Computed values

Calculations on the vacancy–calcium complex (V_O–Ca_Hf) in monoclinic HfO2 [No. 14] (O site with Hf coordination number 3 and average bond distance 2.08 Å, supercell moment 0 μB for charge +2, 1 μB for charge +1, metastable atomic arrangement for charge +2) with HSE06 + one-dimensional multiphonon theory (remark: may be a broken-symmetry spin state; one charge is never the lowest (negative U); the host also self-traps holes; from an extrapolated curve; such values missed their lab check badly, and real capture can be far faster) yield a direct multiphonon-emission cross section for valence-band hole capture at 300 K, q = +1 of 4.6e-19 cm², a direct multiphonon-emission cross section for valence-band hole capture at 150 K, q = +1 of 2.8e-21 cm², a direct multiphonon-emission cross section for valence-band hole capture at 450 K, q = +1 of 4.8e-18 cm², a C_p (300 K, direct multiphonon capture, defect charge q = +1 before capture) of 3.1e-12 cm³/s and an E_a(σ_p) near 300 K, q = +1 before capture of 0.17 eV.

Calculations on Mg on Si's site next to Si on C's site in 4H-SiC [P63mc] (on the quasi-cubic site of C and the quasi-cubic site of Si, net spin 0 μB at charge 0 and 1 μB at charge -1) with HSE06 + one-dimensional multiphonon theory (remark: other routes probably dominate; such values missed their lab check badly, and real capture can be far faster) yield a direct NMP electron capture cross section, 300 K, charge state 0 of 1.7e-22 cm², a direct NMP electron capture cross section, 150 K, charge state 0 of 6.5e-23 cm², a direct NMP electron capture cross section, 450 K, charge state 0 of 6.6e-22 cm², a direct multiphonon electron capture coefficient at 300 K for the defect in charge state 0 of 3.4e-15 cm³/s, a thermal activation energy of σ_n near 300 K, electron capture at q = 0 of 0.07 eV and a direct multiphonon-emission cross section for valence-band hole capture at 300 K, q = -1 of 3.7e-21 cm².

Calculations on the vacancy–lanthanum complex (V_O–La_Zr) in ordered Hf0.5Zr0.5O2 [No. 7] (1Hf+2Zr-coordinated O site (mean 2.11 Å), net spin polarization 0 μB in the +1 charge state and 1 μB in the 0 charge state) with HSE06 + one-dimensional multiphonon theory (remark: from an extrapolated curve; near or past the s-wave limit, so it only shows fast capture; such values missed their lab check badly, and real capture can be far faster) yield a direct NMP electron capture cross section, 300 K, charge state +1 of 1.3e-14 cm², a direct NMP electron capture cross section, 150 K, charge state +1 of 1.5e-14 cm², a direct NMP electron capture cross section, 450 K, charge state +1 of 1.2e-14 cm², a direct multiphonon electron capture coefficient at 300 K for the defect in charge state +1 of 1.1e-07 cm³/s and a thermal activation energy of σ_n near 300 K, electron capture at q = +1 of 0.00 eV.

Calculations on Ca on Ga's site next to a vacancy of Ga in β-Ga2O3 [C2/m] (on the Ga site with 4 O neighbours at a mean 1.84 Å and the Ga site with 6 O neighbours at a mean 2.00 Å, net spin 1 μB at charge +1 and 2 μB at charge 0) with HISS + one-dimensional multiphonon theory with HSE06 coupling (remark: the same atoms are lower as another defect; the spin is unsure; may be a broken-symmetry spin state; the carrier's state changes on the way, so the curve is extrapolated; from an extrapolated curve; other routes probably dominate; such values missed their lab check badly, and real capture can be far faster) yield a direct NMP electron capture cross section, 300 K, charge state +1 of 2.1e-23 cm².

With DD-r2SCAN + one-dimensional multiphonon theory with HSE06 coupling, we obtain for a nickel-for-titanium substitution (Ni_Ti) in anatase TiO2 (spin magnetic moments of 2 and 1 μB in charge states +2 and +1, respectively) (remark: the same atoms are lower as another defect; the host also self-traps holes; from an extrapolated curve; such values missed their lab check badly, and real capture can be far faster) a direct multiphonon-emission cross section for valence-band hole capture at 300 K, q = +1 of 7.4e-17 cm².

Calculations on the zinc–lithium complex (Zn_Ga–Li_Ga) in wurtzite GaN (total magnetic moment 1 μB for q = 0 and 2 μB for q = -1, metastable configuration at q = -1) with r2SCAN + one-dimensional multiphonon theory with HSE06 coupling (remark: the spin is unsure; such values missed their lab check badly, and real capture can be far faster) yield a direct NMP electron capture cross section, 300 K, charge state 0 of 1.4e-16 cm².